crystal  system  functional  remark  Al 2p3/2 core-level shift with respect to the substrate line [eV]  initial-state contribution to the Al 2p3/2 core-level shift relative to the substrate peak [eV]  final-state (screening) contribution to the Al 2p3/2 binding energy shift from the substrate line [eV]
amorphous Al2O3 with 7.2 OH per nm²  surface Al atom (bonded to 5 O, and to O of the adsorbate; 2.1 Å below the adsorbate-free surface's top heavy atom) beside intact adsorbed CoCp(CO)2, coverage 0.90 per nm²  r2SCAN ΔSCF on r2SCAN+rVV10 geometries  its lab check passed, but had no case like this; one small patch, and a learned potential made the glass; the surface is metastable, as it has a lower form  0.81  0.72  0.09